{"compound": "Y5Pd14", "space_group": "P-1", "method": "r2SCAN meta-GGA", "formation energy [eV per atom]": -0.8}
{"compound": "TiSi39C40", "space_group": "Cm, No. 8", "method": "r2SCAN meta-GGA", "formation energy [eV per atom]": -0.3}
{"compound": "Al31Bi2Sb15As16", "space_group": "C2", "method": "HSEsol", "formation energy [eV per atom]": -0.4}
{"compound": "Al2(TeO3)3", "space_group": "P63/m, No. 176", "method": "r²SCAN+rVV10", "formation energy [eV per atom]": -1.9}
{"compound": "CsAgCdS2", "space_group": "Cccm, No. 66", "method": "r²SCAN+rVV10", "formation energy [eV per atom]": -0.9}
{"compound": "calcium pyroarsenate (Ca2As2O7)", "space_group": "Fd-3m, No. 227", "method": "r2SCAN meta-GGA", "formation energy [eV per atom]": -2.1}
{"compound": "B2 ScCu", "system": "spin-paired calculation", "method": "r²SCAN+rVV10", "formation energy [eV per atom]": -0.3}
{"compound": "MgZnBe2Se3S", "space_group": "Pm", "method": "r²SCAN+rVV10", "formation energy [eV per atom]": -1.1}
{"compound": "NiFe2O4", "space_group": "Imma", "method": "r2SCAN meta-GGA", "formation energy [eV per atom]": -1.6, "measured": "NiFe2O4 (Fd-3m): formation enthalpy -1081.1 kJ/mol"}
{"compound": "GaO(NH2)", "space_group": "Pmm2, No. 25", "method": "r²SCAN+rVV10", "formation energy [eV per atom]": -0.9}
{"compound": "LiMg2CdAlS5", "space_group": "C2, No. 5", "method": "r²SCAN+rVV10", "formation energy [eV per atom]": -1.4}
{"compound": "orthorhombic beryllium silicon nitride", "space_group": "Pna21, No. 33", "method": "BEEF-vdW", "formation energy [eV per atom]": -1.2}
{"compound": "Hf2O3Se", "space_group": "P21/c", "method": "r2SCAN meta-GGA", "formation energy [eV per atom]": -3.1}
{"compound": "CsNaSiAs2", "space_group": "Cmme, No. 67", "method": "r²SCAN+rVV10", "formation energy [eV per atom]": -0.6}
{"compound": "2H-YCuO2", "space_group": "P63/mmc, No. 194", "method": "optB86b-vdW", "formation energy [eV per atom]": -2.5}
{"compound": "UNbB2", "space_group": "Cmcm, No. 63", "method": "r2SCAN meta-GGA", "formation energy [eV per atom]": -0.4}
{"compound": "Mg2Pt2SbTe", "space_group": "P-4m2, No. 115", "method": "r2SCAN meta-GGA", "formation energy [eV per atom]": -0.8}
{"compound": "In4SnSe4", "space_group": "I-4", "method": "r²SCAN+rVV10", "formation energy [eV per atom]": -0.5}
{"compound": "La3Ru", "space_group": "Pnma, No. 62", "method": "r2SCAN meta-GGA", "formation energy [eV per atom]": -0.2}
{"compound": "Ti10C9Sb2", "space_group": "P-3m1, No. 164", "method": "r2SCAN meta-GGA", "formation energy [eV per atom]": -0.9}
{"compound": "Ra2Ba2O(O2)3", "space_group": "Pmma, No. 51", "method": "HSE06 hybrid DFT", "formation energy [eV per atom]": -1.9}
{"compound": "LiFe5As4", "space_group": "C2/m, No. 12", "method": "r2SCAN meta-GGA", "formation energy [eV per atom]": -0.2}
{"compound": "LaYAl2O6", "space_group": "Pmc21, No. 26", "method": "r2SCAN meta-GGA", "formation energy [eV per atom]": -3.6}
{"compound": "Mn7VSi16O40", "space_group": "P1, No. 1", "method": "r²SCAN+U", "formation energy [eV per atom]": -2.8}